the reaction Si3H8* + F* → SiH3SiH2SiH2* + HF* on Si-terminated MnP-type RhSi(011) (axes b < a < c) precovered with 10.1 F per nm² (1.58 nm² cell) was studied in optB88-vdW//rev-vdW-DF2 (remark: the same calculation in rev-vdW-DF2 missed its lab check on clean surfaces' barriers; the surface itself rearranges; the layer rearranges into a lower form than its reference; the layer has a lower arrangement that the search missed; may include a further rebuilding of the surface; only an estimate, as no saddle converged), where its Ea relative to separately adsorbed reactants equals 2.78 eV.
Within r2SCAN+rVV10, the reaction HI(g) → I(surface) + 1/2 H2(g) on I-adsorbed Ge(100) (θ = 3.1 I/nm², clean starting surface: p(2×2), buckled dimers) (periodic surface cell, 1.28 nm² in area) (remark: this method missed its lab check on metals) is found to have an average ΔE of reaction over the coverage range from zero to the present coverage of -1.64 eV.
Within r²SCAN, Sr_Hf–C_O in o-HfO₂ (Pca2₁) (lowest-energy configuration for each charge state) (remark: the supercell may bias an open shell's anisotropy; not checked against measurements) is found to have a lowest principal value of the elastic dipole tensor for q = +1, EF = E_VBM (positive = expansive) of 16.0 eV, a median eigenvalue of Pij for q = +1 and EF = Ev (positive = lattice expansion) of 20.0 eV and a largest elastic dipole eigenvalue at charge +1, Fermi energy at the valence-band maximum (positive if the lattice expands) of 29.0 eV.
Tc_Al in AlN (spin-polarized, total moment 0 μB at charge state 0 and 1 μB at charge state -1, not the lowest-energy structure but a metastable one at charge state -1) was studied in HISS (remark: such values missed their lab check), where its reorganization energy in charge state 0, from the optimized geometry of charge state -1 equals 0.86 eV, its Huang–Rhys S of the final charge state 0 after a vertical transition at the geometry of charge state -1 equals 12, its ħΩ (charge 0, 0/-1 configuration coordinate) equals 68 meV, its reorganization energy in charge state -1, from the optimized geometry of charge state 0 equals 0.83 eV, its Huang–Rhys S of the final charge state -1 after a vertical transition at the geometry of charge state 0 equals 12 and its ħΩ (charge -1, 0/-1 configuration coordinate) equals 63 meV.